We ran RS-DDH on ordered CsCl0.2I0.8 (Immm, orthorhombic) (same cell size and shape as Rb5ClI4) and found that its computed band-gap energy is 6.5 eV.
We ran DD-RSH-CAM on BeZn5Se6 (P3m1, trigonal) and found that its computed band-gap energy is 3.3 eV.